Simulation summary

amorphous InGaZnO₄ cooled from the melt at 270 K/ps, O atom (neighbours Ga at 1.86 Å (which has 4 O), In at 2.13 Å (4 O), In at 2.14 Å (5 O); 2.62 Å from the defect) at an O vacancy (charge +1; the missing O was bonded to 2 In, 1 Ga and 1 Zn; nearest metals Ga at 1.9 Å, Zn at 2.0 Å, In at 2.2 Å, In at 2.3 Å and In at 3.7 Å) by LAK on r2SCAN geometries (remark: a learned potential made the glass; it may ionize in a larger cell; this form is never the stable one in HSE06) => atomic s spin population ρs in the PAW sphere 0.013 electrons, p component of the local spin magnetization in the PAW sphere 0.028 electrons